{"compound": "SiO2(101) surface in the α-cristobalite phase with a silanol number of 4.9 OH/nm² (single silanols)", "system": "etch step (*O)SiF(CH3)2 + HF(g) + H2O(g) → *OH + H2O(g) + SiF2(CH3)2(g) (HF breaking the last Si-O back bond, with H2O as the proton's relay), 1.63 nm² cell", "method": "HSE06-D3(BJ)//r2SCAN+rVV10 with a CCSD(T) cluster correction", "remark": "r2SCAN+rVV10 missed its lab check on barriers", "activation barrier relative to the adsorbed reactants [eV]": 1.01, "energy of the transition state with respect to the infinitely separated reactants [eV]": -0.19, "reverse barrier height measured from the adsorbed product state [eV]": 0.95, "overall E_a (max. rise from any state to a later one, incl. desorption) [eV]": 1.27}